{"compound": "tetragonal RhNiCu", "space_group": "I4mm", "method": "SevenNet-0 (machine-learned potential)", "remark": "without LO-TO splitting", "highest phonon wavenumber at q = 0 (without LO–TO splitting) [cm-1]": 256}